First-principles data

HSE06-D3(BJ)//r2SCAN+rVV10 with a ωB97M-V cluster correction gives the etch step (*O)3Si(SH) + H2O(g) → (*O)3Si(OH) + H2S(g) (H2O replacing SH) on α-cristobalite SiO$_{2}$(101) surface with 4.9 single silanols/nm² (cell area 1.63 nm²) (remark: r2SCAN+rVV10 missed its lab check on barriers; a higher saddle may lie on the way) an activation barrier relative to the adsorbed reactants of 1.45 eV, a relative TS energy (separated reactants = 0) of 0.72 eV and a reverse activation energy relative to the adsorbed products of 1.55 eV.
RPBE predicts that off-center N on V's site in VSi2 in P6222 (remark: not checked against measurements) has a relative formation energy of N (most stable site = 0) under extreme V-rich conditions, at which a native defect forms at no energy cost of 2.64 eV, a relative formation energy of N (most stable site = 0) under extreme Si-rich conditions, at which a native defect forms at no energy cost of 0.00 eV and a formation energy relative to the most stable N site, at the midpoint of the chemical potential range of 0.98 eV.
DFT-HSE06 predicts that tetragonal Ni$_{2}$SrP$_{2}$ in I4/mmm (DFT-r2SCAN optimised crystal structure) has an average Fermi velocity of 6.69 ×10⁵ m/s.
r2SCAN-D4//ωB97X-D3(BJ) predicts that the unimolecular decomposition of CHFCl$_{2}$(g) to CHCl$_{2}$(g) and F(g) (remark: not checked against measurements) has a 0 K bond dissociation energy of 4.48 eV.
RPBE on r2SCAN geometries gives Ni on Si's site in TiSi2 in Fddd (rich limits set by the pure elements or spontaneous vacancies, ignoring other compounds) (remark: not checked against measurements) a heat of solution of bulk nickel at the Ti-rich limit of 0.23 eV and a heat of solution of bulk nickel at the Si-rich limit of 1.00 eV.
ωB97X-D3(BJ) predicts that gaseous Pt(CO)2(NCMe)⁺ (doublet, cation of: (acetonitrile)dicarbonylplatinum) has a Pt partial atomic charge (Hirshfeld) of 0.39 e, a least positive net Hirshfeld charge on one coordinated CO of 0.13 e, a highest Hirshfeld charge on any carbonyl ligand of 0.16 e, a Hirshfeld charge on the acetonitrile ligand of 0.32 e, a Hirshfeld spin density on Pt of 0.73 and a min. Hirshfeld spin on one CO ligand of 0.10.
HSE06 (relaxed in HSE06) predicts that interstitial H in amorphous In-Ga-Zn oxide (In:Ga:Zn = 3:1:1) (168-atom sample no. 6) (remark: a learned potential made the glass; not checked against measurements; the RPA puts such levels lower in energy) has a position of the (+1/-1) defect level below the bottom of the conduction band (energetically most favourable site for each charge, hydride centres only at -1) of -1.16 eV and an E$_{CBM}$ − ε(+1/-1), each charge state in its own ground-state site of -0.61 eV.
ωB97M-V predicts that the gas-phase reaction IrCp(cod) + NH3 → Ir(NH2)(cod) + CpH (cod: 1,5-cyclooctadiene) has an absolute value of the TS imaginary frequency of 942 cm-1, a transition-state N-H bond length (bond being broken) of 1.492 Å, a transition-state Ir-C bond length (bond being broken) of 3.191 Å, a d$_{TS}$(C-H), forming bond of 1.251 Å and a d$_{TS}$(Ir-N), forming bond of 2.052 Å.
PBEsol on r2SCAN geometries predicts that W replacing Zr in hexagonal ZrB$_{2}$ (zirconium boride) in P6/mmm (remark: not checked against measurements; may not be converged with the cell's size) has a solution energy of W relative to bulk W and bulk Zr of 2.66 eV.
r2SCAN + Boltzmann transport with a constant mean free path gives α-elemental gallium (r2SCAN-optimized geometry with lattice parameters a < c < b) (remark: this method missed its lab check; the bands' parts of the mean Hall coefficient nearly cancel, so unequal scattering could change even its sign; so anisotropic that a polycrystal's value can lie far from the mean) a n$_{H}$(295 K) from the magnitude of the mean Hall coefficient of 11.9 ×10²² cm⁻³ and a Hall mobility at 295 K divided by the mean free path in nm of 0.275 cm²/(V s).
r2SCAN-D4//ωB97X-D3(BJ) gives the Cl⁻ + SiHCl$_{2}$⁺ ion-pair channel of gas-phase SiHCl$_{3}$ under electron impact (remark: not checked against measurements) a 0 K thermochemical threshold energy of 8.96 eV.
ωB97M-V//ωB97X-D3(BJ) gives the gas-phase ligand exchange MoH2Cp2 + AlI3 → MoHCp2I + AlHI2 (remark: not checked against measurements; the saddle lies below the separated products) an activation enthalpy at 298 K relative to the separated reactants on the singlet surface of 17.4 kJ/mol.
ωB97M-V//ωB97X-D3(BJ) gives the gas-phase dissociative ionization e⁻ + SnMe2I2 → SnMeI2 + CH3⁺ + 2 e⁻ (remark: not checked against measurements) a 0 K thermochemical threshold energy of 12.54 eV.
ωB97M-V//r2SCAN+rVV10 gives CO2 adsorbed on hydroxylated monoclinic HfO2(-111), with 2.3 terminal OH and 2.3 bridging OH per nm² (coverage 0.76 per nm², reacted: CHO3 (with OH from the surface, on Hf)) (remark: not checked against measurements; other products may be lower) an energy of reactive adsorption from the gas phase, negative for exothermic adsorption of -1.27 eV.
B2GP-PLYP-D3(BJ)//ωB97X-D3(BJ) predicts that GeO⁺ formation from gas-phase GeOI (e⁻ + GeOI → GeO⁺ + I + 2e⁻) (remark: not checked against measurements) has a 0 K thermochemical threshold energy of 11.19 eV.
ωB97M-V//ωB97X-D3(BJ) gives MoF$_{3}$Cl⁺ formation from gaseous MoF$_{4}$Cl⁺ by neutral loss of F (remark: not checked against measurements) an E$_{diss}$ at 0 K of 3.26 eV.
r2SCAN+rVV10 gives the reaction Y-O + HF → Y-F + H-O of one molecule with one Y-O bond in amorphous Y$_{2}$Si$_{2}$O$_{7}$ network (at one 2.26 Å bond picked for a low transition state and for a low product, with the attacked Y bonded to 8 O, and the leaving O to 1 Si and 2 Y at angles of 98° and 141° to the bond) (remark: a learned potential made the glass; other bonds change too; the molecule falls apart with no barrier; the attacked bond doesn't fully break) a ZPVE contribution to the reaction energy ΔE$_{r}$ (w.r.t. the gas-phase reactant and guest-free glass) of 0.10 eV.
collision-limit rate theory on ωB97M-V//ωB97X-D3(BJ) predicts that the gas-phase ligand-exchange reaction ZrF$_{4}$ + Zn(C$_{2}$H$_{5}$)$_{2}$ → Zr(C$_{2}$H$_{5}$)F$_{3}$ + Zn(C$_{2}$H$_{5}$)F (remark: not checked against measurements; no saddle was found, and the real rate may be far lower) has an upper bound on log10 k$_{HPL}$ at 100 °C (k in cm³/molecule/s) of -22.8, an upper bound on log10 k$_{HPL}$ at 200 °C (k in cm³/molecule/s) of -19.8, an upper bound on log10 k$_{HPL}$ at 300 °C (k in cm³/molecule/s) of -17.7 and an upper bound on log10 k$_{HPL}$ at 400 °C (k in cm³/molecule/s) of -16.3.
transition-state theory on r2SCAN-D4//PBE0-D3(BJ) predicts that the gas-phase reaction Se(OiPr)2 → SeH(OiPr) + Me2CO (remark: not checked against measurements) has a log10 of the high-pressure-limit unimolecular rate constant k∞ in s⁻¹ at 200 °C of -9.2, a log10 of the high-pressure-limit unimolecular rate constant k∞ in s⁻¹ at 300 °C of -5.2 and a log10 of the high-pressure-limit unimolecular rate constant k∞ in s⁻¹ at 400 °C of -2.4.
r2SCAN+rVV10 gives the reaction RuO4 → RuO4* (between the inhibitors) at a full inhibitor layer of 1-hexyne (bound by BuCCH → C6H9* + ½ H2; 6.1 per nm²) on bare Cu(111) (1.48 nm² cell) (remark: not checked against measurements; the inhibitors move aside, over an unknown barrier) a reaction energy to the adsorbed products, relative to the separated reactants of -1.94 eV.
HSE06 (relaxed in HSE06) predicts that O vacancy in low-density a-InGaZnO$_{4}$ (density 5.53 g/cm³) (168-atom supercell, sample 4) (remark: a learned potential made the glass; not checked against measurements; corrected for the glass's own relaxation) has a long-range migration barrier from the lowest-energy site, charge state +2 of 1.22 eV.
optB86b-vdW on r2SCAN geometries predicts that Ag migration by the vacancy mechanism in TiN in Fm-3m (on N's site, paired with a vacancy of N) (remark: the same calculation in r2SCAN missed its lab check) has a diffusion activation energy at constant vacancy concentration of 3.46 eV.
r2SCAN-D4 on a saddle from the learned potential OrbMol-v2 gives the gas-phase reaction between Si$_{2}$H$_{6}$ and SiH$_{2}$ yielding the insertion product Si$_{3}$H$_{8}$ (remark: not checked against measurements; DFT didn't confirm this saddle) an E$_{el}$(TS) − ΣE_el(isolated reactants) for the singlet path of -95.0 kJ/mol.
HSE06 on r2SCAN+rVV10 geometries predicts that Mg-doped polar orthorhombic HfO$_{2}$ (Pca2₁) with Mg on 3.12% of cation sites and charge-compensating vacancies on 1.56% of O sites ((001) film, in-plane biaxial strain -3%, a single quasi-random Hf$_{31}$MgO$_{63}$ configuration, best (lowest) unconstrained path found for reversing P in 32 f.u.) (remark: not checked against measurements; the path passes a structure below both polar states) has a ferroelectric switching barrier of 29.1 meV per formula unit.